| Crystal | Space group | Theory | Remark | Mean Fermi velocity [10⁵ m/s] |
|---|---|---|---|---|
| trigonal AgCuIn | #156 | PBE | doubtful | 9.926 |